Simulation summary

Co3PtNi2 (C2/m)
functional: PBEsol+DMFT
largest lasting moment of a d shell in the paramagnet: 1.278 μB
largest instantaneous moment of a d shell: 1.773 μB
mass enhancement of the quasiparticles: 2.906

gillardite (Cl2Cu3H6NiO6), neutral O self-interstitial, 36-atom cell
functional: PBEsol+DMFT
largest lasting moment of a d shell in the paramagnet: 1.870 μB
largest instantaneous moment of a d shell: 1.903 μB